| Crystal | Method | Remark | Result |
|---|---|---|---|
| P-3m1 La2O3(0001)/I-43d Bi4Si3O12(110) heterointerface | r2SCAN+rVV10 with HSE06 band edges | this method missed its lab check | electron barrier from Bi4Si3O12 into La2O3 0.87 eV |
| Pna21 BiInO3(110)/I-43m Li3NbO4(100) heterointerface | r2SCAN+rVV10 with HSE06 band edges | - | electron barrier from Li3NbO4 into BiInO3 -0.55 eV |
| Fm-3m PbS(100)/C2/m Lu2Si2O7(110) heterointerface | r2SCAN+rVV10 with HSE06 band edges | this method missed its lab check | electron barrier from Lu2Si2O7 into PbS -3.26 eV |
| P-4m2 Si3Ge(112) [diamond structure (110)]/Fm-3m PbSe(110) heterointerface | r2SCAN+rVV10 with HSE06 band edges | this method missed its lab check | electron barrier from PbSe into Si3Ge 0.91 eV |
| P-62m CaAgAs(10-10)/P63/mmc MoS2(0001) heterointerface | r2SCAN+rVV10 with HSE06 band edges | this method missed its lab check | electron barrier from MoS2 into CaAgAs -0.24 eV |
| Pm-3m LaAlO3(110) on R-3m GeSb2Te4(0001) | r2SCAN+rVV10 with HSE06 band edges | this method missed its lab check | electron barrier from GeSb2Te4 into LaAlO3 1.86 eV |
| I4/mmm Bi2O2Se(103) on Pnma Sb2Se3(101) | r2SCAN+rVV10 with HSE06 band edges | this method missed its lab check | electron barrier from Sb2Se3 into Bi2O2Se -0.56 eV |
| P21/c Bi2O3(11-1)/Fm-3m Ar(111) heterointerface | r2SCAN+rVV10 with HSE06 band edges | this method missed its lab check | electron barrier from Ar into Bi2O3 -2.12 eV |